First-principles data

Calculations on RuTaO4 [P-42_1m] with DFT (r2SCAN) yield a density ρ of 8.59 g/cc and a cohesive energy (E_coh) of 6.50 eV per atom.
Calculations on Rb3SeS4 [P-4c2] with r2SCAN+rVV10 yield a density ρ of 2.74 g/cc and a cohesive energy (E_coh) of 2.92 eV per atom.
Calculations on tungsten(IV) oxide [P2_1] with r2SCAN+U yield a density ρ of 10.95 g/cc. Measurements on WO2 (P21/c) find a density of 11.05 g/cm³.
Calculations on CaMg2Zn12GeF32 [C2] with r2SCAN+rVV10 yield a density ρ of 4.64 g/cc, a ΔE vs. competing phases of 38 meV atom⁻¹ and a cohesive energy (E_coh) of 4.02 eV per atom.
With DFT (r2SCAN), we obtain for manganese aluminum [C2/m] a density ρ of 4.86 g/cc, a ΔE vs. competing phases of 24 meV atom⁻¹, a cohesive energy (E_coh) of 3.71 eV per atom and a total DOS at the Fermi energy of 0.39 per eV per atom. When MnAl (τ (L1_0), P4/mmm) is measured, the density is 5.2 g/cm³.
Calculations on Li2Bi4Te [R-3m] with r2SCAN+D4 yield a density ρ of 7.39 g/cc and a total DOS at the Fermi energy of 0.051 per eV per atom.
With DFT (r2SCAN), we obtain for Rh3GaTe [P4/nmm] a density ρ of 10.21 g/cc, a ΔE vs. competing phases of 60 meV atom⁻¹, a cohesive energy (E_coh) of 4.66 eV per atom and a total DOS at the Fermi energy of 0.41 per eV per atom.
With r2SCANh, we obtain for Ca7Zn8NiO16 [Pmn21] (no spin) a density ρ of 4.96 g/cc.
With DFT (r2SCAN), we obtain for Ti3Ge2N6 [R-3m] a density ρ of 5.25 g/cc, a ΔE vs. competing phases of 43 meV atom⁻¹, a cohesive energy (E_coh) of 5.71 eV per atom and a total DOS at the Fermi energy of 0.25 per eV per atom.
Calculations on Ta2Te2O11 [C2/c] with DFT (r2SCAN) yield a density ρ of 7.47 g/cc, a ΔE vs. competing phases of 3 meV atom⁻¹ and a cohesive energy (E_coh) of 5.38 eV per atom.
With DFT (r2SCAN), we obtain for TaW3 [Immm] a density ρ of 18.62 g/cc, a ΔE vs. competing phases of 5 meV atom⁻¹, a cohesive energy (E_coh) of 8.06 eV per atom and a total DOS at the Fermi energy of 0.34 per eV per atom.
With DFT (r2SCAN), we obtain for Ba2Ge [Fm-3m] a density ρ of 4.47 g/cc, a ΔE vs. competing phases of 37 meV atom⁻¹ and a cohesive energy (E_coh) of 3.25 eV per atom.